First-principles data

compound, symmetry, method, result, experiment
Ta4WSb3As, Cm, r2SCAN+rVV10, ρ_calc 12.57 g/cm^3; energy relative to competing phases 83 meV atom⁻¹; cohesion energy 6.13 eV per atom; total DOS at the Fermi energy 0.38 per eV per atom, -
tetragonal Sc4Ir8GaAl2Sn, "P4/mmm, tetragonal", PBEsol, ρ_calc 13.42 g/cm^3; energy relative to competing phases 14 meV atom⁻¹; total DOS at the Fermi energy 0.31 per eV per atom, -
orthorhombic In5AsP4, "Cmc21, orthorhombic", r2SCAN+rVV10, ρ_calc 4.94 g/cm^3; energy relative to competing phases 7 meV atom⁻¹; cohesion energy 3.40 eV per atom, -
Po2Te, P-3m1, r2SCAN, ρ_calc 8.48 g/cm^3; energy relative to competing phases 30 meV atom⁻¹; cohesion energy 2.19 eV per atom; total DOS at the Fermi energy 0.43 per eV per atom, -
stannite Cu2ZnSiTe4, -, r2SCAN, ρ_calc 5.71 g/cm^3; energy relative to competing phases 12 meV atom⁻¹; cohesion energy 3.11 eV per atom, "density = 5.77 g/cm³ (stannite, 300 K, X-ray)"
orthorhombic MgCu2Ge, "Cmcm, orthorhombic", r2SCAN, ρ_calc 6.10 g/cm^3; cohesion energy 3.47 eV per atom; total DOS at the Fermi energy 0.275 per eV per atom, -
AuCu3-type MgPd3, -, r2SCAN, ρ_calc 9.39 g/cm^3; energy relative to competing phases 8 meV atom⁻¹; cohesion energy 3.96 eV per atom; total DOS at the Fermi energy 0.92 per eV per atom, -
hexagonal Ba3BeTe2S3, "P63/mcm, hexagonal", r2SCAN+rVV10, ρ_calc 4.77 g/cm^3; cohesion energy 4.51 eV per atom; total DOS at the Fermi energy 0.117 per eV per atom, -
orthorhombic NaSiB6, "Cmce, orthorhombic", r2SCAN+rVV10, ρ_calc 2.59 g/cm^3; cohesion energy 5.57 eV per atom, -
hexagonal Be2SiC2, "P63mc, hexagonal", r2SCAN, ρ_calc 2.75 g/cm^3; energy relative to competing phases 338 meV atom⁻¹; cohesion energy 5.45 eV per atom, -
rhombohedral Ti4Ag9C3, "R-3m, rhombohedral", PBEsol, ρ_calc 8.58 g/cm^3; energy relative to competing phases 33 meV atom⁻¹; total DOS at the Fermi energy 0.32 per eV per atom, -
PbLa2Te4, I-42d, optB86b-vdW, ρ_calc 7.29 g/cm^3; energy relative to competing phases 19 meV atom⁻¹, -